Simulation summary

* CoCu6 [R-3m]: PBEsol+DMFT largest persistent d-electron local moment in the paramagnet 0.896 Bohr magnetons, largest instantaneous d-electron local moment 1.611 Bohr magnetons
* Co3Ni [I4/mmm], (100) facet, 3.5 Å thick film: PBEsol+DMFT largest persistent d-electron local moment in the paramagnet 1.346 Bohr magnetons, largest instantaneous d-electron local moment 1.776 Bohr magnetons, ratio of the quasiparticle effective mass to the band mass 4.128
* Zr3VSe8 [R-3m], sheet, 1 layer: PBEsol+DMFT largest persistent d-electron local moment in the paramagnet 1.341 Bohr magnetons, largest instantaneous d-electron local moment 2.078 Bohr magnetons, ratio of the quasiparticle effective mass to the band mass 2.172
* TaRh3 [P63/mmc]: PBEsol+DMFT largest persistent d-electron local moment in the paramagnet 0.055 Bohr magnetons, largest instantaneous d-electron local moment 1.262 Bohr magnetons, ratio of the quasiparticle effective mass to the band mass 1.126
* HfNi11P [C2/m], neutral Ni vacancy (next to 8 Ni and 2 P), 26-atom host supercell: PBEsol+DMFT largest persistent d-electron local moment in the paramagnet 0.212 Bohr magnetons, largest instantaneous d-electron local moment 1.031 Bohr magnetons
* CoSnF6 [R-3], (10-10) facet, 4.5 Å thick film: PBEsol+DMFT largest persistent d-electron local moment in the paramagnet 2.930 Bohr magnetons, largest instantaneous d-electron local moment 2.942 Bohr magnetons
* TiIrAl5 [P4/mmm], neutral Al vacancy (12-fold site), 28-atom host supercell: PBEsol+DMFT largest persistent d-electron local moment in the paramagnet 0.203 Bohr magnetons, largest instantaneous d-electron local moment 1.671 Bohr magnetons
* Ag2NiCr2Se6 [C2/m], neutral Ag-on-Cr antisite, 33-atom host supercell: PBEsol+DMFT largest persistent d-electron local moment in the paramagnet 3.287 Bohr magnetons, largest instantaneous d-electron local moment 3.502 Bohr magnetons
* CrAl4, thin (101)-oriented layer, ~12 Å thick ({215} of the parent tetragonal lattice), outermost Al replaced by In: PBEsol+DMFT largest persistent d-electron local moment in the paramagnet 2.677 Bohr magnetons, largest instantaneous d-electron local moment 3.168 Bohr magnetons
* V3Ga2, thin (100)-oriented layer, ≈10 Å thick, Ga → Zn substitution at the outermost Ga sites: PBEsol+DMFT largest persistent d-electron local moment in the paramagnet 0.963 Bohr magnetons, largest instantaneous d-electron local moment 2.265 Bohr magnetons, ratio of the quasiparticle effective mass to the band mass 1.524
* VSe (vanadium monoselenide) [P63/mmc], vanadium-site Rh, 1 in every 18 substituted: PBEsol+DMFT (remark: not the ground state) largest persistent d-electron local moment in the paramagnet 2.929 Bohr magnetons, largest instantaneous d-electron local moment 3.086 Bohr magnetons
* CaLa2RhS4O2 [P-1]: PBEsol+DMFT largest persistent d-electron local moment in the paramagnet 0.064 Bohr magnetons, largest instantaneous d-electron local moment 1.194 Bohr magnetons, ratio of the quasiparticle effective mass to the band mass 1.024